First-principles data

Formula & Symmetry & Case & Theory & Remark & Result \\
\hline
Ru2CoAl3 & P4/mmm & (101) surface, 8.4 Å film & DFT (PBEsol) & - & spin polarization ratio near the Fermi energy -10.61 %; highest spin moment of any atom 0.429 Bohr magnetons \\
intermetallic Pt2Au & - & slab model of the (0001) surface, ≈14-Å-thick layer, film plane {111} in the underlying cubic frame, outermost Pt exchanged for Ni & HSE06 hybrid DFT & doubtful & vacuum work function 4.09 eV \\
YAu8Al4 & C2/m & - & r2SCAN meta-GGA & - & density of states within about 0.4 eV of the Fermi energy 0.323 states/eV per atom \\
Cu3NbSeTe3 & #160 & - & HSE06 hybrid DFT & - & computed widest gap in the density of states around E_F 1.600 eV; computed HOMO-LUMO gap 1.600 eV \\